Computed values

| Crystal | Symmetry | System | Functional | Remark | Result |
|---|---|---|---|---|---|
| W$_9$PoO$_{30}$ | P1 | - | r²SCAN+U | - | bulk modulus 52 GPa |
| Tl4WO5 | I4 | - | evGW0 from r²SCAN | - | least direct gap by evGW0 3.38 eV |
| Cd14GeSe16 | I-42m | - | r²SCAN+rVV10 | - | net moment 0.00 μB/atom |
| lithium niobium oxide Li$_7$Nb$_9$O$_{18}$ | P6$_3$/mmc | - | r2SCAN | - | volume 10.2 Å³/atom |
| Cd(OH)F | Pnma | - | r²SCAN+rVV10 | - | shear modulus 18 GPa; Young's modulus 48 GPa |
| Sn$_{15}$RhMg$_7$TlO$_{40}$ | Pm | - | HSE06 | - | volume 13.0 Å³/atom |
| cobalt aluminum phosphide Co$_{12}$Al$_{11}$P | C2/m | - | r2SCAN | - | net moment 0.00 μB/atom |
| lanthanum bismuth oxide La$_2$BiO$_2$ | P2$_1$/c | (112) surface | r2SCAN | perhaps lowered by a distortion | surface energy 0.70 J/m2 |
| Zn$_3$MgTeS$_3$ | P3m1 | - | the study of doping limits (r²SCAN+rVV10, against HSE06's band edges) | - | p-type doping limit above the valence-band top -1.12 eV; n-type doping limit below the conduction-band bottom 0.12 eV |
| Al2GeO5 | P-1 | - | r2SCAN | - | density 4.76 g/cm³; energy above competing phases 24 meV/atom; cohesive energy 5.88 eV/atom |
| Th3UC4 | Cmmm | - | r2SCAN | the magnetic order is undecided | largest atomic moment 1.10 μB; magnetisation 0.00 T; size of the spin polarisation at Fermi level 0.00 %; lead of parallel spins over the best other order -3 meV per magnetic atom |
| MgEr$_6$Ge$_2$S$_{14}$ | P3 | - | r2SCAN | 4f moments left out | net moment 0.00 μB/atom |
| Sc$_4$Si$_3$Te | Cmcm | - | r²SCAN+rVV10 | - | net moment 0.00 μB/atom |
| strontium tin arsenide SrSn$_5$As$_4$ | P2/m | - | r2SCAN | - | volume 27.0 Å³/atom |
| Ti7WC8 | Fm-3m | (100) surface, slab: large | the study of adsorption in BEEF-vdW (on RPBE's structures) | - | spread of the adsorption energy of H over BEEF-vdW's ensemble 0.10 eV |
| LaPtAl | Pnma | - | r2SCAN | - | volume 21.8 Å³/atom |